{"formula": "PbCd3Se2Te2", "sg": "Amm2", "xc": "GGA-PBEsol", "remark": "doubtful", "one-third of the trace of the high-frequency dielectric tensor": 10.28, "static refractive index n(0) averaged over directions": 3.207}
{"formula": "Br2I2K2Pt", "sg": "No. 65", "xc": "GGA-PBEsol", "remark": "doubtful", "one-third of the trace of the high-frequency dielectric tensor": 3.615, "static refractive index n(0) averaged over directions": 1.901}
{"formula": "AgAs2CuO4", "sg": "No. 1", "xc": "HLE16", "one-third of the trace of the high-frequency dielectric tensor": 3.400, "static refractive index n(0) averaged over directions": 1.844}
{"formula": "O4SrU", "sg": "No. 166", "xc": "r²SCAN", "one-third of the trace of the high-frequency dielectric tensor": 5.635, "static refractive index n(0) averaged over directions": 2.374, "refractive index difference n_e − n_o": -0.372}
{"formula": "AsBiO5Pb", "sg": "No. 2", "xc": "GGA-PBEsol", "one-third of the trace of the high-frequency dielectric tensor": 4.765, "static refractive index n(0) averaged over directions": 2.183}
{"formula": "H4Li4O3S", "sg": "No. 6", "xc": "AK13", "one-third of the trace of the high-frequency dielectric tensor": 2.337, "static refractive index n(0) averaged over directions": 1.529}
{"formula": "Cd2HgPbSe4", "sg": "No. 121", "xc": "GGA-PBEsol", "one-third of the trace of the high-frequency dielectric tensor": 8.565, "static refractive index n(0) averaged over directions": 2.927}
{"formula": "BaY2O4", "sg": "Fd-3m", "xc": "AK13", "one-third of the trace of the high-frequency dielectric tensor": 3.441, "static refractive index n(0) averaged over directions": 1.855, "refractive index difference n_e − n_o": 0.000}
{"formula": "CaB2SnO6", "sg": "R-3", "xc": "r²SCAN", "one-third of the trace of the high-frequency dielectric tensor": 3.092, "static refractive index n(0) averaged over directions": 1.758, "refractive index difference n_e − n_o": -0.121, "experiment": "refractive index 1.778 (nordenskiöldine, dolomite type, at 589 nm, in the basal plane, natural mineral), size of the birefringence 0.118 (nordenskioldine)"}
{"formula": "KSeO4", "sg": "P-1", "xc": "GGA-PBEsol", "one-third of the trace of the high-frequency dielectric tensor": 2.534, "static refractive index n(0) averaged over directions": 1.592}
{"formula": "NbO5V", "sg": "No. 129", "xc": "GGA-PBEsol", "one-third of the trace of the high-frequency dielectric tensor": 5.598, "static refractive index n(0) averaged over directions": 2.366}
{"formula": "O6ThTiZr", "sg": "No. 8", "xc": "r²SCAN+D3(BJ)-ATM", "one-third of the trace of the high-frequency dielectric tensor": 4.582, "static refractive index n(0) averaged over directions": 2.140}